| Compound | Symmetry | System | Functional | Result | measured |
|---|---|---|---|---|---|
| Tm2OS2 | P2_1/c | - | r2SCAN+rVV10 | crystal density 7.67 g/cm³; energy relative to competing phases 6 meV atom⁻¹ | - |
| K2CuAl13Te20 | P1 | - | r2SCAN+rVV10 | crystal density 4.38 g/cm³; E_coh 3.50 eV per atom | - |
| NaTaTe2 | P63/mmc | - | r2SCAN+rVV10 | crystal density 7.67 g/cm³; energy relative to competing phases 66 meV atom⁻¹; E_coh 4.23 eV per atom | - |
| Si3C5 | I-42m | - | r2SCAN | crystal density 3.29 g/cm³; energy relative to competing phases 328 meV atom⁻¹; E_coh 6.41 eV per atom | - |
| Zn3In2F8 | C2/m | - | r2SCAN+rVV10 | crystal density 4.48 g/cm³; energy relative to competing phases 62 meV atom⁻¹; E_coh 3.68 eV per atom | - |
| Sc2FeCo5B2 | P4/mbm | - | r2SCAN | crystal density 6.94 g/cm³; energy relative to competing phases 2 meV atom⁻¹; E_coh 5.28 eV per atom; N(EF) 0.20 per eV per atom | - |
| BaW4N6 | Pmm2 | - | r2SCAN | crystal density 11.49 g/cm³; energy relative to competing phases -69 meV atom⁻¹; E_coh 6.44 eV per atom; N(EF) 0.13 per eV per atom | - |
| Ca2PtAsTe | P6_3/mmc | - | r2SCAN | crystal density 6.25 g/cm³; energy relative to competing phases 59 meV atom⁻¹; E_coh 4.40 eV per atom; N(EF) 0.42 per eV per atom | - |
| V4Cd2C3 | P-3m1 | - | r2SCAN | crystal density 7.14 g/cm³; energy relative to competing phases 70 meV atom⁻¹; E_coh 5.27 eV per atom; N(EF) 0.53 per eV per atom | - |
| SrCu2GeSe4 | P3_121 | - | r2SCAN | crystal density 5.20 g/cm³; energy relative to competing phases 20 meV atom⁻¹; E_coh 3.75 eV per atom | SrCu2GeSe4 (orthorhombic, Ama2): density 5.279 g/cm³ (single crystal, from X-ray cell) |
| ordered CaTe0.25S0.75 | C2/m | - | r2SCAN+rVV10 | crystal density 3.19 g/cm³; energy relative to competing phases 50 meV atom⁻¹; E_coh 4.87 eV per atom | - |
| Na3AsSe3 | P2_13 | - | r2SCAN+rVV10 | crystal density 3.69 g/cm³; energy relative to competing phases -42 meV atom⁻¹; E_coh 3.03 eV per atom | - |
| Bi4SnTe7 | P-3m1 | - | rev-vdW-DF2 | crystal density 7.44 g/cm³; energy relative to competing phases 1 meV atom⁻¹ | - |
| BaMgAl4CSe6 | F-43m | - | r2SCAN | crystal density 4.25 g/cm³; energy relative to competing phases 23 meV atom⁻¹; E_coh 4.35 eV per atom | - |
| PrCuGeH | P-3m1 | - | r2SCAN | crystal density 7.08 g/cm³; energy relative to competing phases 22 meV atom⁻¹; N(EF) 0.39 per eV per atom | - |
| BaNb2O4 | Cmm2 | - | r2SCAN | crystal density 6.42 g/cm³; energy relative to competing phases 45 meV atom⁻¹; E_coh 6.60 eV per atom | - |
| Si5O4N4 | Pmc2_1 | - | PBEsol | crystal density 2.75 g/cm³; energy relative to competing phases 5 meV atom⁻¹ | - |
| Zn7Mo16TcO56 | P1 | - | r2SCAN | crystal density 3.41 g/cm³; energy relative to competing phases 81 meV atom⁻¹; E_coh 5.26 eV per atom | - |
| KHf2N3 | I4/mmm | - | r2SCAN | crystal density 7.93 g/cm³; energy relative to competing phases 10 meV atom⁻¹; E_coh 6.26 eV per atom | - |
| Cs3Sc8Th3Se16 | P3m1 | - | PBEsol | crystal density 5.70 g/cm³; energy relative to competing phases 37 meV atom⁻¹; N(EF) 0.43 per eV per atom | - |
| Sb4As2Te3 | P-3m1 | - | r2SCAN+D4 | crystal density 6.36 g/cm³; energy relative to competing phases 36 meV atom⁻¹; N(EF) 0.06 per eV per atom | - |
| Nb2Mo7C6O2N2 | P-3m1 | - | r2SCAN | crystal density 8.10 g/cm³; energy relative to competing phases 84 meV atom⁻¹; E_coh 6.64 eV per atom; N(EF) 0.26 per eV per atom | - |
| Pr12In5As9 | P31m | - | r2SCAN+rVV10 | crystal density 6.65 g/cm³; N(EF) 0.424 per eV per atom | - |
| Hf3Si3As2Te | C2/m | - | r2SCAN | crystal density 8.92 g/cm³; energy relative to competing phases 44 meV atom⁻¹; E_coh 5.30 eV per atom; N(EF) 0.29 per eV per atom | - |
| V3GaC2 | P6_3/mmc | - | r2SCAN | crystal density 6.31 g/cm³; energy relative to competing phases -4 meV atom⁻¹; E_coh 5.95 eV per atom; N(EF) 0.57 per eV per atom | - |
| Hf6C2N5 | P-3m1 | - | r2SCAN | crystal density 12.56 g/cm³; energy relative to competing phases 245 meV atom⁻¹; E_coh 7.43 eV per atom; N(EF) 0.24 per eV per atom | - |
| Ca10V6O25 | P1 | - | r2SCAN | crystal density 3.24 g/cm³; energy relative to competing phases -14 meV atom⁻¹; E_coh 6.02 eV per atom | - |
| Ba16Hf8S35 | P1 | - | r2SCAN+rVV10 | crystal density 4.97 g/cm³; energy relative to competing phases 20 meV atom⁻¹; E_coh 5.47 eV per atom | - |
| Pd3Al4 | R3 | spin-restricted | r2SCAN | crystal density 6.05 g/cm³; E_coh 4.49 eV per atom; N(EF) 0.283 per eV per atom | - |
| TaSeCl | C2/m | - | vdW-DF-cx | crystal density 7.58 g/cm³; energy relative to competing phases 26 meV atom⁻¹; N(EF) 0.19 per eV per atom | - |
| Ba8Sr7Hg(O2)16 | P1 | - | r2SCAN | crystal density 5.31 g/cm³; energy relative to competing phases 47 meV atom⁻¹; E_coh 4.44 eV per atom | - |
| LiMn3Nb8O16 | P3m1 | - | r2SCAN | crystal density 5.65 g/cm³; energy relative to competing phases 63 meV atom⁻¹; E_coh 6.30 eV per atom; N(EF) 0.13 per eV per atom | - |